First-principles data

| Crystal | Symmetry | System | Method | Median photon energy of the optical transitions [eV] |
|---|---|---|---|---|
| BiSbNb2O8 | Cm, No. 8 | 1 + 1 superlattice | M06 | 7.913 |
| SnSe2 | I-42d, No. 122 | - | MVS | 5.670 |
| InN | P42/mnm | - | HSE06 hybrid DFT | 6.178 |
| BiNbO4 | Cmc2_1, No. 36 | - | r2SCAN+rVV10 | 6.187 |